Calculated properties

When an O atom (neighbours Zn at 1.93 Å (which has 4 O), Zn at 2.09 Å (4 O), In at 2.18 Å (4 O), In at 2.23 Å (6 O); 3.15 Å from the defect) at an O vacancy (charge 0; the missing O was bonded to 2 In and 1 Ga; nearest metals In at 1.7 Å, In at 1.8 Å, Ga at 2.4 Å, Ga at 3.5 Å and In at 3.7 Å) in amorphous InGaZnO$_{4}$ generated with a cooling rate of 270 K/ps is calculated with HSE06 on r2SCAN geometries (remark: such values missed their lab check; a learned potential made the glass; includes a lasting rearrangement of the glass), the quadrupole coupling C_Q of ¹⁷O is 2.44 MHz and the field-gradient asymmetry η is 0.52.